cubic Cs₄Rb₄Au₇Br [P-43m, #215] (carriers: holes) was studied in full matrix elements in PBEsol, on HSE06's bands, where its full-matrix-element hole mobility equals 91 cm²/Vs.
Within full matrix elements in PBEsol, on HSE06's bands, tetragonal HgCd₂BeTe₄ [P-4m2, #115] (carriers: holes) is found to have a full-matrix-element hole mobility of 320 cm²/Vs.
trigonal TmAgTe₂ [P3m1, #156] (carriers: holes) was studied in full matrix elements in PBEsol, on HSE06's bands, where its full-matrix-element hole mobility equals 76 cm²/Vs.
Within full matrix elements in PBEsol, on HSE06's bands, cinnabar-type HgSe [P3221] is found to have a full-matrix-element hole mobility of 8 cm²/Vs.